RhC6N6H3 (P-31m), +2.4% biaxial strain in the (0001) plane, other dimensions held by PET-OMat-S (machine-learned potential) => energy difference ΔE with respect to the unstrained lattice 4.833 meV atom⁻¹, average in-plane stress (tensile positive) 2.344 GPa
NbPdSi (Pnma), +1% uniaxial strain along [100] by HISS => DOS within ~0.4 eV of EF 0.392 states/eV per atom, energy difference ΔE with respect to the unstrained lattice 0.957 meV atom⁻¹, stress along the uniaxial loading direction (positive for tension) 2.017 GPa
Rh3NiAl6 (Amm2) by PET-OMat-S (machine-learned potential) (remark: without LO-TO splitting) => top zone-centre optical mode 378 1/cm
TiSn3SSe7 (P3m1), at 1 GPa by r²SCAN+D3(BJ) => relative change in volume ΔV/V0 -3.149 %
CTe2 (Pnma) by r²SCAN+rVV10 => harmonic mean of the directional hole effective masses 0.755 m₀
Ti3Pt4 (I4/mmm) by PET-OMat-S (machine-learned potential) => Hill-averaged shear modulus GH 57.01 GPa, Hill-averaged Young's modulus 154.1 GPa, elastic constant C11 201.6 GPa, elastic constant C12 163.6 GPa, elastic constant C13 143.5 GPa, elastic constant C33 258.1 GPa
In3Ag2Co2Sb3 (P3m1), at 8 GPa by HSE06 => DOS within ~0.2 eV of EF 0.323 states/eV per atom
YbBr2 (Pnnm) by r2SCAN (remark: 4f levels left out) => calculated bandgap 5.39 eV
Ti8Pt (I4/mmm), on the lattice of Hf8Pt by r²SCAN+D3(BJ)-ATM => DOS within ~0.2 eV of EF 2.112 states/eV per atom
ZrRuCoGa (F-43m) by r²SCAN-L => calculated bandgap 0.00 eV
C6H18B3Cl6N3Pb3 (R3c) by HSE06+D3(BJ) (remark: doubtful) => harmonic mean of the directional hole effective masses 1.908 m₀
Ba2PH (P4/nmm) by HSE06 => calculated smallest valence-to-conduction band gap at the same k-point 1.338 eV, Hill-averaged shear modulus GH 14.80 GPa, Hill-averaged Young's modulus 39.12 GPa, elastic constant C11 48.41 GPa, elastic constant C12 38.02 GPa, elastic constant C13 15.36 GPa